When methoxo(methyl)bis(methylcyclopentadienyl)hafnium adsorbed on chlorinated monoclinic HfO2(-111), with 2.3 terminal Cl and 6.9 bridging Cl per nm² (1.31 nm² cell) is calculated with transition-state theory on optB88-vdW//r2SCAN+rVV10 (remark: not checked against measurements; includes the strain of a crowded layer), the Arrhenius parameter Ea of molecular desorption at 250 °C is 0.84 eV, the log10 of the first-order rate constant for molecular desorption in s⁻¹ at 150 °C is 8.7, the log10 of the first-order rate constant for molecular desorption in s⁻¹ at 250 °C is 10.6, the log10 of the first-order rate constant for molecular desorption in s⁻¹ at 350 °C is 11.9 and the log10 of the first-order rate constant for molecular desorption in s⁻¹ at 450 °C is 12.8.